According to DFT-r2SCAN, monoclinic HfTi5C3N3 (space group Cm, #8) has a density of states within about 0.4 eV of the Fermi energy of 0.298 states/eV per atom.